Tm3Ru4Ge13 (No. 223); r2SCAN; states at the Fermi level: 0.31 per eV per atom
Ca5PuS6 (No. 12); r2SCAN; states at the Fermi level: 0.39 per eV per atom
Cu2Ga3 (C2/c); r2SCAN; states at the Fermi level: 0.30 per eV per atom
ScAgSb2 (No. 129); r2SCAN; states at the Fermi level: 0.30 per eV per atom
Ba3YIr2O9 (No. 194); r2SCAN; states at the Fermi level: 0.29 per eV per atom
YMg3Zn8 (R3m); r2SCAN; states at the Fermi level: 0.30 per eV per atom
TiCu6Zn (No. 12); r2SCAN; states at the Fermi level: 0.34 per eV per atom
Nb3Mn2Fe (No. 123); r2SCAN; states at the Fermi level: 0.62 per eV per atom